| Compound | Symmetry | Theory | Result |
|---|---|---|---|
| F2S9Zr5 | No. 12 | r2SCAN+rVV10 | enthalpy of formation -2.05 eV per atom |
| C4GaV4W | No. 187 | DFT (r2SCAN) | compression modulus 259 GPa |
| K6Te5 | No. 12 | DFT-PBE | net spin moment 0.00 Bohr magnetons per atom |
| F6NbRb | No. 160 | DFT-PBE | V/N 33.2 Å³ per atom |